Relaxed structures from a DFT study of the gas-phase reaction RuO4 + Si(OH)(CH3)(OSiH3)2 → RuO3(OSi(CH3)(OSiH3)2)(OH); second reactant: a molecular model of a silanol beside a methyl, surface modeled: a low-k organosilicate

They can include metastable forms and fragments. Learned potentials proposed many of the starting structures.

A free molecule (1 C, 10 H, 7 O, 1 Ru and 3 Si atoms, triplet), relaxed in ωB97X-D3(BJ):
22
pbc="F F F"
Ru -1.909 0.997 0.709
C 0.802 -2.158 -1.432
H 1.863 -2.32 -1.677
H 0.432 -3.048 -0.899
H 0.241 -2.059 -2.373
Si 0.618 -0.645 -0.396
O -0.996 -0.49 -0.041
O 1.124 0.682 -1.192
Si 0.604 1.684 -2.384
H -0.317 0.947 -3.292
H 1.779 2.164 -3.147
H -0.12 2.836 -1.793
O 1.464 -0.783 0.979
Si 1.345 -0.442 2.582
H 2.069 -1.505 3.322
H -0.084 -0.451 2.994
H 1.95 0.875 2.884
O -2.95 -0.382 1.42
H -2.654 -1.189 0.964
O -2.682 1.751 -0.495
O -0.302 1.73 1.011
O -2.278 1.806 2.256

A free molecule (1 C, 10 H, 7 O, 1 Ru and 3 Si atoms, singlet), relaxed in ωB97X-D3(BJ):
22
pbc="F F F"
Ru -1.892 1.019 0.746
C 0.791 -2.189 -1.405
H 1.849 -2.369 -1.65
H 0.414 -3.059 -0.846
H 0.227 -2.109 -2.346
Si 0.63 -0.645 -0.411
O -0.981 -0.456 -0.066
O 1.165 0.645 -1.247
Si 0.603 1.699 -2.373
H -0.407 1.025 -3.232
H 1.743 2.152 -3.205
H -0.03 2.865 -1.709
O 1.475 -0.764 0.968
Si 1.35 -0.424 2.569
H 2.071 -1.484 3.315
H -0.08 -0.43 2.978
H 1.952 0.896 2.874
O -2.916 -0.418 1.38
H -2.597 -1.189 0.879
O -2.64 1.788 -0.469
O -0.287 1.703 0.993
O -2.439 1.747 2.255
